crystal, space group, case, theory, WF [eV]
(110)-oriented CoNiAs surface, "F-43m, no. 216", 9.5 Å film, PBEsol, 4.8